DFT results

crystal & system & theory & result \\
\hline
rocksalt magnesium monoxide & boron–vacancy defect pair (B$_{\mathrm{Mg}}$–V$_{\mathrm{O}}$), charge state +3, Cs symmetry & RPBE at r2SCAN's lattice & average B–O bond length over 3 bonds to the defect B 1.414 angstrom \\
alpha-quartz silicon(IV) oxide & boron–vacancy defect pair (B$_{\mathrm{Si}}$–V$_{\mathrm{O}}$), charge state 0, C1 symmetry & r²SCAN & average B–O bond length over 3 bonds to the defect B 1.367 angstrom; net integrated spin magnetization 1 Bohr magnetons \\